Calculated properties

HSE06 run on O interstitial in low-density amorphous InGaZnO4 (4.75 g/cm³), site forming a peroxide O–O dimer in charge state 0, first O bound to In (2.17, 2.25 Å), second to Zn (2.09 Å) and In (2.16 Å), Fermi energy at the conduction band edge, with respect to ½O2 (remark: a learned potential made the glass; not checked against measurements, and a related check on crystals missed; a single hole may be bound too weakly; one site in one model; includes a lasting rearrangement of the glass) finished: formation energy (charge -1) = -0.01 eV
rev-vdW-DF2 run on CH2N adsorbed on Ru(10-15) (remark: this method missed its lab check) finished: formation energy (against CH4(g), NH3(g) and H2(g)) = 0.38 eV
RPBE//rev-vdW-DF2 run on adsorbed MoBr on Mo(110) (remark: the same calculation in rev-vdW-DF2 missed its lab check; some starts fell apart, so it may be short-lived) finished: formation energy (against Mo(s), HBr(g) and H2(g)) = -0.64 eV
rev-vdW-DF2 run on SiF adsorbed on Rh(211) (remark: this method missed its lab check) finished: formation energy (against HF(g), SiH4(g) and H2(g)) = -3.89 eV
optB88-vdW//rev-vdW-DF2 run on NH2NH adsorbed on Ir(211) (remark: the same calculation in rev-vdW-DF2 missed its lab check) finished: formation energy (against NH3(g) and H2(g)) = 0.10 eV